Computed values

compound	space group	method	result	lab value
Hf3TiC4	P4/mmm	DFT (PBEsol)	elastic stiffness constant C$_{33}$ 541.2 GPa; elastic stiffness constant C$_{44}$ 171.2 GPa	-
BaSrF$_{4}$	R$\bar{3}$m	DFT-LDA	elastic stiffness constant C$_{33}$ 123.2 GPa; elastic stiffness constant C$_{44}$ 32.24 GPa	-
Mg2AsBr	R3m	DFT (PBEsol)	elastic stiffness constant C$_{33}$ 29.34 GPa; elastic stiffness constant C$_{44}$ 7.95 GPa	-
MoGeSi	I4mm	DFT (PBEsol)	elastic stiffness constant C$_{33}$ 435.3 GPa; elastic stiffness constant C$_{44}$ 182.7 GPa	-
Ti$_{2}$SnN$_{3}$Br	P4/mmm	DFT (PBEsol)	elastic stiffness constant C$_{33}$ 305.9 GPa; elastic stiffness constant C$_{44}$ 52.02 GPa	-
K$_{5}$Sr$_{2}$P$_{3}$	I4/mmm	DFT (PBE)	elastic stiffness constant C$_{33}$ 32.87 GPa; elastic stiffness constant C$_{44}$ 10.48 GPa; maximum phonon frequency at Γ (simulation cell) 204.4 1/cm; Voigt-Reuss-Hill Poisson ratio ν$_{VRH}$ 0.254; speed of sound (longitudinal, polycrystalline) 3.974 km/s; transverse sound velocity v$_{t}$ of the polycrystalline aggregate 2.282 km/s	-
Sr2F3Cl	R3m	DFT (PBE)	elastic stiffness constant C$_{33}$ 52.02 GPa; elastic stiffness constant C$_{44}$ 11.53 GPa	-
TaNSe	P4/nmm	r2SCAN meta-GGA	elastic stiffness constant C$_{33}$ 228.8 GPa; elastic stiffness constant C$_{44}$ 59.78 GPa; Voigt-Reuss-Hill Poisson ratio ν$_{VRH}$ 0.343; speed of sound (longitudinal, polycrystalline) 5.045 km/s; transverse sound velocity v$_{t}$ of the polycrystalline aggregate 2.465 km/s; elastic-constant Debye temperature T$_{D}$ 342.5 K	-
BaSrNF	R3m	DFT (PBE)	elastic stiffness constant C$_{33}$ 71.72 GPa; elastic stiffness constant C$_{44}$ 14.93 GPa; Voigt-Reuss-Hill Poisson ratio ν$_{VRH}$ 0.284; speed of sound (longitudinal, polycrystalline) 4.023 km/s; transverse sound velocity v$_{t}$ of the polycrystalline aggregate 2.209 km/s; elastic-constant Debye temperature T$_{D}$ 261.6 K	-
Cu$_{2}$GaAlO$_{4}$	P$\bar{3}$m1	DFT (PBEsol)	elastic stiffness constant C$_{33}$ 539.1 GPa; elastic stiffness constant C$_{44}$ 33.43 GPa; Voigt-Reuss-Hill Poisson ratio ν$_{VRH}$ 0.321; speed of sound (longitudinal, polycrystalline) 6.845 km/s; transverse sound velocity v$_{t}$ of the polycrystalline aggregate 3.511 km/s; elastic-constant Debye temperature T$_{D}$ 535.9 K	-
Mg$_{2}$Cl$_{3}$Br	P$\bar{6}$m2	DFT (PBEsol)	elastic stiffness constant C$_{33}$ 135.2 GPa; elastic stiffness constant C$_{44}$ 13.82 GPa; Voigt-Reuss-Hill Poisson ratio ν$_{VRH}$ 0.382	-
ScAlO$_{3}$	R3c	DFT (PBE)	elastic stiffness constant C$_{33}$ 245.9 GPa; elastic stiffness constant C$_{44}$ 96.08 GPa; maximum phonon frequency at Γ (simulation cell) 679.6 1/cm; Voigt-Reuss-Hill Poisson ratio ν$_{VRH}$ 0.267; speed of sound (longitudinal, polycrystalline) 8.836 km/s; transverse sound velocity v$_{t}$ of the polycrystalline aggregate 4.982 km/s	ScAlO3 (Pnma): longitudinal speed of sound 9.25 km/s (polycrystal, bulk density 4.15 g/cm3); ScAlO3 (perovskite, Pnma): transverse speed of sound 5.72 km/s (isotropic aggregate value)
Zr2TiSiO8	I-4m2	DFT (PBE)	elastic stiffness constant C$_{33}$ 398.9 GPa; elastic stiffness constant C$_{44}$ 53.78 GPa; Voigt-Reuss-Hill Poisson ratio ν$_{VRH}$ 0.337; speed of sound (longitudinal, polycrystalline) 8.029 km/s; transverse sound velocity v$_{t}$ of the polycrystalline aggregate 3.985 km/s; elastic-constant Debye temperature T$_{D}$ 583.4 K	-
LuSc2N3	P-3m1	DFT (PBEsol)	elastic stiffness constant C$_{33}$ 416.7 GPa; elastic stiffness constant C$_{44}$ 160.1 GPa; Voigt-Reuss-Hill Poisson ratio ν$_{VRH}$ 0.185	-
RhPtPb$_{4}$	I422	DFT (PBE)	elastic stiffness constant C$_{33}$ 123.5 GPa; elastic stiffness constant C$_{44}$ 15.43 GPa; Voigt-Reuss-Hill Poisson ratio ν$_{VRH}$ 0.363; speed of sound (longitudinal, polycrystalline) 2.854 km/s; transverse sound velocity v$_{t}$ of the polycrystalline aggregate 1.322 km/s; elastic-constant Debye temperature T$_{D}$ 154.3 K	-
Ti$_{2}$CO	R$\bar{3}$m	DFT (PBEsol)	elastic stiffness constant C$_{33}$ 413.7 GPa; elastic stiffness constant C$_{44}$ 153.9 GPa	-
InGaAlAs$_{3}$	P3m1	DFT (PBEsol)	elastic stiffness constant C$_{33}$ 130.4 GPa; elastic stiffness constant C$_{44}$ 30.83 GPa	-
PbCdSnTe$_{3}$	P3m1	DFT (PBEsol)	elastic stiffness constant C$_{33}$ 65.85 GPa; elastic stiffness constant C$_{44}$ 24.39 GPa; Voigt-Reuss-Hill Poisson ratio ν$_{VRH}$ 0.322; speed of sound (longitudinal, polycrystalline) 3.180 km/s; transverse sound velocity v$_{t}$ of the polycrystalline aggregate 1.629 km/s; elastic-constant Debye temperature T$_{D}$ 174.4 K	-
TiNb$_{3}$C$_{2}$N$_{2}$	P$\bar{6}$m2	r2SCAN meta-GGA	elastic stiffness constant C$_{33}$ 630.0 GPa; elastic stiffness constant C$_{44}$ 63.74 GPa	-
VTaC$_{2}$	P4/mmm	DFT (PBE)	elastic stiffness constant C$_{33}$ 666.5 GPa; elastic stiffness constant C$_{44}$ 175.9 GPa; Voigt-Reuss-Hill Poisson ratio ν$_{VRH}$ 0.225	-
Be$_{2}$YNbSi$_{2}$	P$\bar{3}$m1	DFT (PBE)	elastic stiffness constant C$_{33}$ 202.3 GPa; elastic stiffness constant C$_{44}$ 118.9 GPa	-
K$_{3}$NaSe$_{2}$O$_{6}$	P$\bar{3}$	DFT (PBEsol)	elastic stiffness constant C$_{33}$ 52.50 GPa; elastic stiffness constant C$_{44}$ 9.86 GPa; maximum phonon frequency at Γ (simulation cell) 799.3 1/cm; Voigt-Reuss-Hill Poisson ratio ν$_{VRH}$ 0.297; speed of sound (longitudinal, polycrystalline) 3.911 km/s; transverse sound velocity v$_{t}$ of the polycrystalline aggregate 2.102 km/s	-
PaSb$_{2}$	P4/nmm	DFT (PBEsol)	elastic stiffness constant C$_{33}$ 140.5 GPa; elastic stiffness constant C$_{44}$ 39.65 GPa; Voigt-Reuss-Hill Poisson ratio ν$_{VRH}$ 0.289; speed of sound (longitudinal, polycrystalline) 3.913 km/s; transverse sound velocity v$_{t}$ of the polycrystalline aggregate 2.132 km/s; elastic-constant Debye temperature T$_{D}$ 238.1 K	-
SnGeSeTe	R3m	DFT (PBEsol)	elastic stiffness constant C$_{33}$ 56.43 GPa; elastic stiffness constant C$_{44}$ 41.10 GPa; Voigt-Reuss-Hill Poisson ratio ν$_{VRH}$ 0.226; speed of sound (longitudinal, polycrystalline) 3.682 km/s; transverse sound velocity v$_{t}$ of the polycrystalline aggregate 2.192 km/s; elastic-constant Debye temperature T$_{D}$ 243.1 K	-